DFT-r2SCAN predicts that W at the Σ19 (116)[1-10] symmetric tilt grain boundary in bcc Mo (one solute atom per 0.61 nm²) (remark: not checked against measurements) has a free surface segregation energy E_seg (bulk Mo substitutional reference, most stable site on either fracture surface, exothermic negative) of 0.00 eV.